Simulation summary

When an O atom (bonded to 2 In and 1 Zn; 2.67 Å from the defect) at an O vacancy (charge 0; the missing O was bonded to 3 In and 1 Zn; nearest metals In at 1.5 Å, In at 2.0 Å, Zn at 2.8 Å, In at 2.8 Å and In at 3.3 Å) in low-density non-crystalline InGaZnO4 (mass density 5.24 g/cm³) is calculated with LAK on r²SCAN geometries (remark: such values missed their lab check; a learned potential made the glass), the quadrupole coupling C_Q of ¹⁷O is 4.58 MHz.